Computed values

* an As dangling bond (backed by two Ga and one In) with added OH near the interface of Al2O3 on In0.5Ga0.5As(110), 0.6 Å into the In0.5Ga0.5As from interface 1, the upper (110) face of In0.5Ga0.5As against Al2O3: r²SCAN (remark: one site in one model; the defect moves or rebonds away from this site; the site was built around H, so may be tight; a lower structure may be missing; the passivant doesn't stay bonded at the defect; its depth differs with its charge; not checked against measurements) reaction energy for passivation exchanging atoms with gas-phase O2 and H2, Fermi level at mid-gap of In0.5Ga0.5As, exothermic negative -3.15 eV, energy of passivation by H2O with release of 1/2 H2 (exothermic if negative), Fermi level at mid-gap of In0.5Ga0.5As -0.67 eV
* Si dangling bond (backed by three Si) with added OH near the Si2N2O/Si(001) interface, 1.0 angstroms inside the silicon from interface 2: r²SCAN (remark: one site in one model; the site was built around H, so may be tight; a lower structure may be missing; its depth differs with its charge; not checked against measurements) ΔE_pass vs. O2 and H2 molecules, Fermi level at the Si midgap (exothermic < 0) -3.88 eV, reaction energy ΔE of defect + H2O → passivated defect + 1/2 H2 (Fermi level at Si midgap, negative when exothermic) -1.39 eV